DFT results

bare TiN(100) surface relative to an amorphous Si3N4 surface with NH2 and NH densities of 4.3 and 4.3 nm⁻², initial uptake of bis(cyclopentadienyl)ruthenium after the inhibitor pyridine (100 Pa; a full layer wherever it stays), precursor at 10 Pa by transition-state theory on r2SCAN+rVV10 (no better than guessing on published processes) (remark: this method missed its lab check on sticking probabilities; first steps on ideal surfaces, not a film's selectivity; one patch of a glass that a learned potential made; the slab has a lower form; this approach missed its lab check on selectivity; uptake on TiN(100) may be too low) => log₁₀ of the uptake selectivity ratio, TiN(100) over Si3N4, at 150 °C -18.1, log₁₀ of the uptake selectivity ratio, TiN(100) over Si3N4, at 250 °C -14.5, log₁₀ of the uptake selectivity ratio, TiN(100) over Si3N4, at 350 °C -12.0